DFT results

- P at the Σ3 (111)[1-10] symmetric tilt grain boundary in bcc W, interstitial, 1.44 solute atoms/nm²: PBEsol + Landauer transport (remark: the same calculation in r2SCAN missed its lab check on pure metals' clean boundaries; the functionals differ widely on the added resistance; may not be converged) RA_doped − RA_clean -0.080 fΩ m², AR 1.33 fΩ m², average electron reflection coefficient 55.2 %, area-normalized Landauer conductance 0.4163 ×10¹⁵ S/m²
- gaseous BBrI2, name: bromodiiodoborane: CCSD(T)//ωB97X-D3(BJ) (remark: not checked against measurements) adiabatic IP (cation undergoes rearrangement) 9.35 eV, EA (vertical) 0.75 eV, EA_ad 1.21 eV, anion VDE 1.95 eV